Calculated properties

crystal & symmetry & system & theory & remark & energy of formation [eV] \\
\hline
Nb2MoRu9 & P4/mmm & neutral Mo vacancy, 48-atom cell, from the pure elements & PET-OMAD-S (machine-learned potential) & - & 3.95 \\
rhombohedral K₃Cu₃As₂ & R-3m & neutral Cu antisite on the As site, 32-atom cell, from the pure elements & MS2 & doubtful: it includes the strain energy of another functional's geometry & 3.39 \\
rhombohedral Mg₄RhAu₂Ag & R-3m & neutral Rh antisite on the Mg site (next to 3 Ag, 4 Au, 6 Mg and 1 Rh), 32-atom cell, from the pure elements & HSE06 & doubtful: it includes the strain energy of another functional's geometry & 1.19 \\
Ta5Cu4Ge4 & P-1 & neutral N interstitial, 26-atom cell, from the pure elements & r2SCAN+SOC & doubtful: it includes the strain energy of another functional's geometry & -0.38 \\
trigonal Mg₂CdZnS₄ & P3m1 & neutral S vacancy defect (site 4 of 8), 48-atom cell, from the pure elements & HSE06 & doubtful: it includes the strain energy of another functional's geometry & 3.52 \\
SiBiTe₃ & - & neutral Te antisite on the Bi site in a sheet, 30-atom cell, from the pure elements & r2SCAN & doubtful & 1.87 \\
hexagonal Ti₃Nb₂Ge₃ & P6₃/mcm & neutral Nb antisite on the Ge site, 32-atom cell, from the pure elements & PBEsol & - & 3.08 \\
trigonal Y₃CoAl₃Sn₂ & P31m & neutral Co antisite on the Y site, 27-atom cell, from the pure elements & PBEsol & - & 3.40 \\
tetragonal Au₂Cu₂Sn & P4/mbm & neutral Cu vacancy defect, 30-atom cell, from the pure elements & AM05 & doubtful: it includes the strain energy of another functional's geometry & 0.44 \\
monoclinic Sc₆SiAs₂Se₃ & C2/m & neutral As vacancy defect, 36-atom cell, from the pure elements & SevenNet-l3i5 (machine-learned potential) & - & 3.09 \\
tetragonal Sr₂Cu₂SSeF₂ & P4mm & neutral S antisite on the Cu site, 32-atom cell, from the pure elements & PBEsol & - & 1.69 \\
Mg2Y3Au3Zn & Cm & neutral Y-on-Mg antisite, 27-atom cell, from the pure elements & PBEsol & doubtful: it relaxed to a cell whose proportions differ from the given one's by over 8% & 0.45 \\
tetragonal La₂Ir₄GeSi₃ & P-4m2 & neutral interstitial Ir, 30-atom cell, from the pure elements & r2SCAN & - & 2.34 \\
monoclinic Hf₂RuSi₂ & C2/m & neutral Ru vacancy defect, 30-atom cell, from the pure elements & HSE06 & doubtful: it includes the strain energy of another functional's geometry & 2.70 \\
tetragonal TaCo₂Ni & P4/mmm & neutral Co vacancy defect, 32-atom cell, from the pure elements & r2SCAN+rVV10 & doubtful: it includes the strain energy of another functional's geometry & 2.10 \\
TiMoSn & I4/mmm & neutral Mo-on-Ti antisite, 30-atom cell, from the pure elements & r2SCAN & - & 0.86 \\
Sn2Ge5Si & Pmm2 & neutral Si-on-Ge antisite (site 3 of 5), 32-atom cell, from the pure elements & PBEsol & - & 0.10 \\
ZrMoZn4 & F-43m & neutral Zn-on-Zr antisite, 24-atom cell, from the pure elements & SevenNet-l3i5 (machine-learned potential) & - & 1.66 \\
monoclinic Pb₆CdSnS₈ & P2/m & neutral S vacancy defect (next to 2 Cd and 4 Pb), 32-atom cell, from the pure elements & MACE-MPA-0 (machine-learned potential) & - & 1.71 \\
NbFe2In & Fm-3m & neutral In-on-Fe antisite, 32-atom cell, from the pure elements & PBEsol & doubtful & 2.36 \\
rhombohedral NiIn₂GeO₆ & R3 & neutral Ge antisite on the Ni site, 40-atom cell, from the pure elements & r2SCAN+rVV10 & - & 1.81 \\
trigonal TaSn₃Se₈ & P-3m1 & neutral Se antisite on the Sn site (site 1 of 2), 36-atom cell, from the pure elements & r2SCAN+D3(BJ) & - & 1.89 \\
MgSc2Hf & R-3m & neutral Hf vacancy, 36-atom cell, from the pure elements & PET-MAD-S 1.6 (machine-learned potential) & - & 2.17 \\
cubic LiTaCoAl & F-43m & neutral Ta vacancy defect, 32-atom cell, from the pure elements & vdW-DF2 & doubtful & 1.50 \\
TaMoSe₄ & - & neutral Se vacancy defect (next to 1 Mo and 2 Ta) in a sheet, 36-atom cell, from the pure elements & HSE06 & doubtful: it includes the strain energy of another functional's geometry & 2.45 \\
monoclinic Cd₄Hg₃ZnS₈ & Pm & neutral Hg antisite on the Cd site (site 3 of 4), 32-atom cell, from the pure elements & r2SCAN+SOC & doubtful: it includes the strain energy of another functional's geometry & 1.15 \\
ScNiGa5 & P4/mmm & neutral Ga-on-Ni antisite, 28-atom cell, from the pure elements & r2SCAN & - & 2.58 \\
Hf4Nb2TiC7 & Imm2 & neutral C vacancy (site 6 of 7), 28-atom cell, from the pure elements & r2SCAN+SOC & doubtful: it includes the strain energy of another functional's geometry & 0.85 \\
CoNi2Cu3Al6 & Cmmm & neutral Al vacancy (14-fold site), 24-atom cell, from the pure elements & LDA & doubtful: it includes the strain energy of another functional's geometry & 2.36 \\
trigonal ZrSnS₂Te₂ & P-3m1 & neutral Zr vacancy defect, 24-atom cell, from the pure elements & rev-vdW-DF2 & - & 5.50 \\
trigonal HfTaNbC₃ & P3m1 & neutral O interstitial, 48-atom cell, from the pure elements & r2SCAN & doubtful & 0.58 \\
In3Al3As4Sb2 & Cm & neutral As vacancy (site 4 of 4), 36-atom cell, from the pure elements & vdW-DF-cx & doubtful: it includes the strain energy of another functional's geometry & 2.19 \\